{"formula": "a stack of amorphous HfO2 between TiN(001) electrodes with 5.2 more O per nm²", "xc": "LAK", "remark": "one small model of the interface", "number of Bader electrons gained by the electrode per interface area [per nm²]": -5.45}